First-principles data

DFT (r2SCAN) run on a-InGaZnO4 at a low density of 5.24 g/cm³, O atom (neighbours Ga at 1.87 Å (which has 4 O), In at 2.02 Å (4 O), Zn at 2.17 Å (4 O); 1.84 Å from the defect) at an O vacancy (charge +2; the missing O was bonded to 1 In, 2 Ga and 1 Zn; nearest metals Ga at 1.9 Å, Ga at 2.0 Å, Zn at 2.1 Å, In at 2.5 Å and Zn at 3.7 Å) (remark: not checked against measurements; a learned potential made the glass; includes a lasting rearrangement of the glass; without the cell's charged background, about 0.2 eV higher per unit of positive charge; with the core hole its sign may differ) finished: O 1s binding energy shift in the initial-state approximation, relative to the O mean in the pristine film = 0.06 eV, ΔEB(O 1s, initial state) with respect to the same site in the defect-free cell = 0.86 eV